Computed values

With DFT-r2SCAN, we obtain for Ac₃Bi₂Ga₃O₁₂ [Ia3̄d] a modulus of rigidity of 53 GPa and an elastic modulus of 139 GPa.
Calculations on B₅InMo₅ [Cmmm] with DFT-r2SCAN yield a ΔEf of -0.46 eV/atom.
With DFT-r2SCAN, we obtain for Mg2HgCdS4 [I-42m] a magnetic moment of 0.00 μB per atom.
Calculations on Ga₄In₁₀Se₂₁ [P31c] with r2SCAN+rVV10 yield a bulk modulus B0 of 32 GPa.
Calculations on B₄CaRe [Pbam] with DFT-r2SCAN yield a r2SCAN electronic dielectric constant of 19.25.
With DFT-r2SCAN, we obtain for the (112̄1) surface plane of β-tantalum heminitride a specific surface energy of 2.44 J/m2.
Calculations on Ca₁₅Ge₇O₃₂Si₂ [P1] with DFT-r2SCAN yield a modulus of rigidity of 46 GPa and an elastic modulus of 117 GPa.
Calculations on Bi₄CsGaTa₁₃ [Pmmm] with DFT-r2SCAN yield a ρ_calc of 12.56 g/cc, an energy above the convex hull of competing phases of 63 meV atom⁻¹, an energy of cohesion of 6.16 eV/atom and an electronic density of states at the Fermi level N(EF) of 0.75 per eV per atom.